When Be (P63/mmc) (+1.6% biaxial strain in the (0001) plane, other dimensions held) is calculated with PET-OMAD-S (machine-learned potential) (remark: without LO-TO splitting), the maximum zone-center phonon frequency (no LO-TO splitting) is 681 cm^-1.